First-principles data

When tungsten diarsenide (space group Cmc2<sub>1</sub>) is calculated with r²SCAN, the width of the hyperbolic region is 0.00 eV and the average imaginary part of the interband relative permittivity (800–2500 nm) is 19.
When La2(SeO4)3 (space group C2/c) is calculated with r²SCAN, the E above hull is 0.0 meV atom⁻¹, the atomisation energy per atom is 4.65 eV atom⁻¹ and the density ρ is 4.25 g cm⁻³.
We ran r²SCAN on TlCu<sub>2</sub>Gd<sub>2</sub> (space group Cmmm) and found that its width of the hyperbolic region is 0.00 eV and its average imaginary part of the interband relative permittivity (800–2500 nm) is 30.
When W<sub>2</sub>Nb<sub>3</sub>Ta<sub>8</sub> (space group P-1) is calculated with r²SCAN, the incompressibility is 209 GPa.
When SnZnBaF<sub>6</sub> (space group P3) is calculated with r²SCAN, the hydrostatic pressure coefficient of the energy gap is -9.7 meV/GPa, the computed volumetric deformation potential of the energy gap is 0.46 eV, the computed logarithmic volume derivative of the minimum direct bandgap is -0.37 eV and the bulk modulus of elasticity is 47.5 GPa.
When MgMnV(PO4)2F2 (space group P1) is calculated with r2SCAN+U, the volume per atom is 11.8 Å³ per atom.
We ran r²SCAN on Au2ZnIn (space group P4mm) and found that its electronic density of states at the Fermi level N(E<sub>F</sub>) is 0.24 per eV per atom.
When InMn<sub>2</sub>O<sub>5</sub> (space group Pbam) is calculated with r2SCAN+U shifted to the HSE06 gap, the n<sub>∞</sub> is 2.29, the clamped-ion dielectric permittivity ε(∞) is 5.22, the refractive index at 589 nm is 2.38, the Δn (long-wavelength limit) is 0.161, the optical anisotropy Δn (589 nm) is 0.182 and the constringence is 17.
We ran r²SCAN on MgPt6In (space group P4/mmm) and found that its wavelength of the dip in R(λ) is 660 nm and its R<sub>min</sub> at the reflectivity dip is 57 %.
When Nb2NiPd (space group P4/mmm) is calculated with r²SCAN, the volume per atom is 15.1 Å³ per atom.
When PtRhRuZr (space group Pmmm) is calculated with r²SCAN, the imaginary dielectric function ε<sub>2</sub> (interband only) at 0.5 eV is 43, the imaginary dielectric function ε<sub>2</sub> (interband only) at 0.75 eV is 36, the imaginary dielectric function ε<sub>2</sub> (interband only) at 1 eV is 42, the imaginary dielectric function ε<sub>2</sub> (interband only) at 1.25 eV is 41, the imaginary dielectric function ε<sub>2</sub> (interband only) at 1.5 eV is 37 and the imaginary dielectric function ε<sub>2</sub> (interband only) at 2 eV is 19.
When Al<sub>4</sub>AgPt<sub>3</sub>Y<sub>2</sub> (space group P-4m2) is calculated with r²SCAN, the width of the hyperbolic region is 0.00 eV and the average imaginary part of the interband relative permittivity (800–2500 nm) is 42.